DFT results

When the (0001) facet of NZr₃ (space group P6₃/mmc, #194) (sites: 1) is calculated with RPA, on RPBE's structures, the CO adsorption energy (RPA) is -3.05 eV.